La2 O12 Sb1 Ta2 Y1 (C2/c, monoclinic) | HSEsol | magnetic moment per atom 0.00 μ_B/atom
N6 Ta4 Ti1 (P6$_{3}$22, hexagonal), gap: HSE06, wavelength: 248, period: 100, width: 30, height: 180 | r²SCAN, with independent particles | 248 nm refractive index (RI) of the film 2.78 | extinction coefficient k of the film at 248 nm 1.63
skippenite (Bi2TeSe2) (R-3m) | strained cells' levels (r²SCAN, without spin-orbit coupling) | deformation potential Ξ of the conduction band 3.5 eV
Al4 Ir1 Mn1 (Pmmm, orthorhombic) | r²SCAN, with independent particles | extinction coefficient k of the film at 193 nm 2.81 | 193 nm refractive index (RI) of the film 1.81 | absorber thickness for OD = 3 at λ = 193 nm 38 nm
Al3 As4 Ga1 (I$\bar{4}$2m, tetragonal) | HSE06 | ΔH$_{f}$ -0.57 eV per atom
ScSbS3 (Pnma) | r²SCAN+rVV10 | modulus of elasticity in shear 18 GPa | modulus of elasticity 36 GPa
Sr2CeS4 (Pbam) | r²SCAN+rVV10 | cell volume per atom 26.7 Å^3/atom
As1 Ga1 Se1 Si1 (R3m, rhombohedral) | r²SCAN+rVV10 | ΔH$_{f}$ -0.38 eV per atom
Heusler Co2MnGa (Fm-3m) | r2SCAN | magnetic moment per atom 1.10 μ_B/atom [measured: saturation moment per atom = 1.01 μB (L21, spontaneous magnetisation at 4.2 or 5 K)]
B2AsP (P-4m2) | HSE06 | calculated band-gap energy 1.79 eV
Ag2ZnSnS4 (Pc) | r²SCAN+rVV10 | calculated band-gap energy 1.06 eV
Pd2SeI2 (P41212) | r2SCAN | K$_{0}$ 28 GPa